First-principles data

Compound  Symmetry  Case  Functional  Remark  Quadrupole coupling eQVzz/h of ⁹¹Zr [MHz]
monoclinic ZrO2  P21/c  Cl on O's site next to a vacancy of O, charge 0, spin 1/2, on the O site with 3 Zr at a mean 2.09 Å and the O site with 3 Zr at a mean 2.09 Å, about C1 symmetry, nucleus: Zr with 5 O at 2.11 to 2.34 Å and 1 Cl at 2.42 Å, with the most spin  PBEsol on HSE06 geometries  not checked against measurements  -37.4